{"compound": "Ti8C5", "space_group": "R-3m", "system": "S substituting for C (site 3 of 3), 1 in 10", "method": "r2SCAN+D3(BJ)", "remark": "doubtful: the average over energy may be far from the value at the Fermi level itself, and can even change the other way", "density of states within about 0.4 eV of the Fermi level [states/eV per atom]": 0.473}
{"compound": "(11-20)-oriented rhombohedral IrPtRh2 surface", "space_group": "R-3m, rhombohedral", "system": "8.1 Å slab", "method": "r²SCAN", "work function [eV]": 4.86}
{"compound": "(11-20)-oriented rhombohedral Al5As2Sb3 surface", "space_group": "R3m, rhombohedral", "system": "8.4 Å slab", "method": "r²SCAN", "calculated band gap [eV]": 1.17}
{"compound": "tetragonal Ba3Mg2Zn", "space_group": "P4/mmm, tetragonal", "system": "neutral Ba_Mg center, vs. pure elements, 24 atoms/cell", "method": "GGA-PBEsol", "formation energy [eV]": 0.46}
{"compound": "monoclinic BiIn2Sb3Te9", "space_group": "Cm, monoclinic", "method": "r2SCAN+D3(BJ)", "volume [Å³/atom]": 32.7}
{"compound": "tetragonal Al4InLiS4Se4", "space_group": "P-42m, tetragonal", "method": "HSE", "energy of mixing from LiIn5S4Se4 and LiAl5S4Se4 in the P-42m structure [meV/atom]": -8.280}
{"compound": "tetragonal Pd4Pt4Sn", "space_group": "I4/mmm, tetragonal", "method": "optPBE-vdW", "volume [Å³/atom]": 16.2}
{"compound": "triclinic Na10OPd5S9", "space_group": "P1, triclinic", "system": "dopants far apart", "method": "CHGNet 0.3.0 (machine-learned potential)", "interaction energy of the pair (negative for attraction) [eV]": -0.108}
{"compound": "GaMgNi2", "system": "film with its surfaces parallel to the (110) planes, ~8 Å thick", "method": "mBEEF", "work function [eV]": 4.38}
{"compound": "rhombohedral BiCu4P10", "space_group": "R3m, rhombohedral", "system": "neutral V_P center (site 2 of 4), vs. pure elements, 30 atoms/cell", "method": "SevenNet-l3i5 (machine-learned potential)", "formation energy [eV]": 1.49}
{"compound": "tetragonal As5La8P", "space_group": "I-4, tetragonal", "system": "Zr_La center (9-fold site), substituted fraction x = 1/16", "method": "HISS", "density of states within about 0.4 eV of the Fermi level [states/eV per atom]": 0.666}
{"compound": "(11-20)-oriented rhombohedral ClHLi2 surface", "space_group": "R-3m, rhombohedral", "system": "15.0 Å slab", "method": "r²SCAN", "remark": "doubtful", "distance between the film's outermost nuclei [Å]": 14.22}
{"compound": "L12 Pt3Ti", "space_group": "Pm-3m, cubic", "system": "Au_Ti center, x_Au = 25%", "method": "r²SCAN", "lattice constant a [Å]": 3.935, "mean distance from the doped site to its 12 nearest neighbours [Å]": 2.833, "change in volume per atom [%]": 1.089}
{"compound": "(100)-oriented tetragonal HfNi2Si2 surface", "space_group": "I4/mmm, tetragonal", "system": "3.7 Å slab", "method": "GGA-PBEsol", "surface energy [J/m2]": 2.31}
{"compound": "Au13Cu3", "space_group": "Amm2", "system": "neutral Au vacancy (site 5 of 7), 32-atom cell", "method": "HSE12s", "density of states within about 0.4 eV of the Fermi level [states/eV per atom]": 0.210}
{"compound": "InNbO4", "space_group": "P2/c", "system": "Cu substituting for In, 25% Cu", "method": "r²SCAN", "net spin moment of the cell [μB]": 2, "largest spin moment on one atom [μB]": 1.022}